Formula	Space group	Method	Lightness in the CIE L*a*b* color space	a* value	b* coordinate in CIELAB colour space	Metric chroma C*ab
Mn₂WSi	P4/mmm	DFT-r2SCAN	82	-1	-1	2
BaPt₃AuGa	P6̄m2	DFT-r2SCAN	80	0.00	5	5
CaAg3Zn2	P63/mmc	DFT-r2SCAN	91	-5	4	7
YbMnGe	Pnma	DFT-r2SCAN	74	5	-1	5
Ca₂RuSi₂	C2/m	DFT-r2SCAN	71	0.00	-2	2
Ag2Al3	R-3m	DFT-r2SCAN	90	2	3	4
Pt₄ZnSi₃	Pm	DFT-r2SCAN	74	1	-2	2
VCrB₄	P6/mmm	DFT-r2SCAN	78	4	4	5
TiNbCP	P6₃mc	DFT-r2SCAN	76	-2	3	3
Ti₃NbN₄	Pm3̄m	DFT-r2SCAN	92	-3	25	25
Y₆Rh₂Te₃S	C2/m	r2SCAN+rVV10	66	-3	-5	6
Ti2CuSn	P4/mmm	DFT-r2SCAN	75	0.00	1	1
Mg₂RhAg	P4/mmm	DFT-r2SCAN	85	1	17	17
Ti₆NiTe₂	P6̄2m	DFT-r2SCAN	76	4	0.00	4
MgPd₇Si₂	I4/mmm	DFT-r2SCAN	82	0.00	5	5
MnFe₃Co₄	P4/mmm	DFT-r2SCAN	78	2	-1	3
AgAu₄Zn₄	I4/m	DFT-r2SCAN	88	0.00	4	4
HfNbRu2	P4/mmm	DFT-r2SCAN	78	-2	1	2
EuGdSe₂	R3̄m	r2SCAN+rVV10	51	19	21	29
SrAu₄Te	F4̄3m	DFT-r2SCAN	78	3	4	5
Rh₈SnSb₂	Immm	DFT-r2SCAN	85	2	3	3
Sc₂AuZn	P4/mmm	DFT-r2SCAN	72	-1	7	7
CaFeSn₃	I4mm	DFT-r2SCAN	80	1	1	1
SrAg₄Al₆	P6̄m2	DFT-r2SCAN	84	4	1	4
Cu₂PdSiTe₄	I4̄2m	r2SCAN+rVV10	56	9	-5	10
Nb3AlC	Cmcm	DFT-r2SCAN	77	2	1	2
V2CrMn3	P4/mmm	DFT-r2SCAN	74	6	3	6
HfPd₂Cu	Pmmn	DFT-r2SCAN	76	-1	1	2
Co₅Ni₃	Cmmm	DFT-r2SCAN	82	4	-2	5
AuInSn	P4₂/mmc	DFT-r2SCAN	89	-2	4	5
La₂Pt₃AgZn₄	P4̄m2	DFT-r2SCAN	78	4	8	9
Zr₂Pt₂Zn	P4/mbm	DFT-r2SCAN	77	-3	3	4